DFT results

Sn2GeSi9 (P3m1) / SevenNet-l3i5 (machine-learned potential) / bulk modulus: 69 GPa
Cd3ZnS2Te2 (P3m1), at 3 GPa / r2SCAN / calculated minimum direct band gap: 0.593 eV
Mg2CdZn2S5 (I-4m2) / PBEsol / lowest optical phonon frequency at Γ (imaginary shown as negative): 52.36 1/cm / average high-frequency dielectric constant: 5.273 / isotropic average of the lattice thermal conductivity tensor at 300 K: 9.798 W m-1 K-1 / in-plane (⊥ c) lattice thermal conductivity at 300 K: 11.59 W m-1 K-1 / mean phonon thermal conductivity κ_ph at 300 K, excluding phonon-isotope scattering: 10.22 W m-1 K-1 / polarization-averaged long-wavelength refractive index: 2.296
MgSiO3 (C2/m), +2.4% biaxial strain in the (001) plane / rigid-ion Morse (force field) / E_strain: 10.42 meV/atom / direction-averaged in-plane stress σ_ip (positive for tension): 6.502 GPa